Task: estimate the r2SCAN meta-GGA result for the (001) surface plane of LaPdIn2 [No. 63] (film 11.2 angstroms in thickness).
Answer: mean NN distance 2.881 Å, separation of the film's two opposite outermost atomic planes 10.22 Å and min. internuclear distance 2.756 Å

Task: estimate the r2SCAN meta-GGA result for the (001) surface plane of PdNi2Sn4 [No. 12] (film 5.1 angstroms in thickness).
Answer: mean NN distance 2.558 Å, separation of the film's two opposite outermost atomic planes 3.280 Å and min. internuclear distance 2.524 Å

Task: estimate the r2SCAN meta-GGA result for the (100) surface plane of NbRuAu [No. 63] (film 4.6 angstroms in thickness).
Answer: mean NN distance 2.607 Å, separation of the film's two opposite outermost atomic planes 3.240 Å and min. internuclear distance 2.496 Å

Q: What does DFT (PBEsol) give for a (11-20) film of Co3Cu (~7 Å thick ({110} of the parent cubic lattice), outermost Cu replaced by Pd)?
A: The mean NN distance is 2.376 Å, the thickness between the outermost atoms is 6.472 Å and the distance from a substituted site to the nearest host atom in the film is 2.525 Å.

Q: What does HSE06 hybrid DFT give for the (101) surface plane of AuGaSe2 [No. 84] (film 8.8 angstroms in thickness)?
A: The mean NN distance is 2.379 Å, the separation of the film's two opposite outermost atomic planes is 8.445 Å and the min. internuclear distance is 2.249 Å.

Task: estimate the r2SCAN meta-GGA result for the (11-20) surface plane of Ca2Ni3CuSi2 [No. 156] (film 7.9 angstroms in thickness).
Answer: mean NN distance 2.419 Å, separation of the film's two opposite outermost atomic planes 6.386 Å and min. internuclear distance 2.212 Å

Q: What does r2SCAN meta-GGA give for the (11-20) surface plane of GaAl3N3As [No. 156] (film 8.2 angstroms in thickness)?
A: The mean NN distance is 1.929 Å, the separation of the film's two opposite outermost atomic planes is 8.418 Å and the min. internuclear distance is 1.778 Å.

Task: estimate the DFT (PBEsol) result for a (111) film of Hf3Si (thickness ~7 Å, Ti replacing the outermost Hf atoms).
Answer: mean NN distance 2.765 Å, thickness between the outermost atoms 4.666 Å and distance from a substituted site to the nearest host atom in the film 2.700 Å

Task: estimate the DFT (PBEsol) result for a (010) film of HgGa2Se2 (about 9 Å thick ({11-20} on the underlying hexagonal axes), with S for the outermost Se).
Answer: mean NN distance 2.476 Å, thickness between the outermost atoms 7.588 Å and distance from a substituted site to the nearest host atom in the film 2.171 Å

Task: estimate the r2SCAN meta-GGA result for the (001) surface of BaNiGe [Cmce] (3.9 Å film).
Answer: mean NN distance 2.566 Å, separation of the film's two opposite outermost atomic planes 2.825 Å and min. internuclear distance 2.191 Å

Task: estimate the r2SCAN+D3(BJ) result for a sheet of Pt2STe3 [No. 12] (thickness of 2 layers).
Answer: mean NN distance 2.548 Å, thickness between the outermost atoms 9.684 Å and average spacing between neighboring layers 6.244 Å

Q: What does r2SCAN meta-GGA give for the (100) surface plane of HfZr5N5 [No. 12] (film 4.8 angstroms in thickness)?
A: The mean NN distance is 2.201 Å, the separation of the film's two opposite outermost atomic planes is 3.287 Å and the min. internuclear distance is 2.193 Å.